Calculated properties

## MgCu2-type HfMo₂, relaxed using the r2SCAN functional
DFT-HSE06 results
⟨vF⟩: 7.58 ×10⁵ m/s

## As₂Ru₂Sr [#139], relaxed using the r2SCAN functional
LAK results
⟨vF⟩: 5.71 ×10⁵ m/s